Calculated properties

HSE06-D3(BJ)//r²SCAN+rVV10 gives the reaction Cl* + H* → HCl(g) (recombinative desorption) at the two atoms of one dimer (Si-Cl and Si-H) on otherwise H-covered Si0.25Ge0.75(001)-2×1, strained to the lattice of Si (−3.0%) (2.36 nm² cell) (remark: r2SCAN+rVV10 missed its lab check on barriers; no saddle was found; one random arrangement of the alloy) an activation energy of 2.98 eV.

HSE06 on r²SCAN geometries gives an O atom (bonded to 3 In; 2.68 Å from the defect) at an O vacancy (charge +2; the missing O was bonded to 3 In; nearest metals In at 2.5 Å, In at 2.9 Å, In at 3.2 Å, In at 3.6 Å and In at 3.8 Å) in amorphous In2O3 (remark: such values missed their lab check; a learned potential made the glass; includes a lasting rearrangement of the glass) a ¹⁷O quadrupole coupling constant (C_Q) of 4.25 MHz.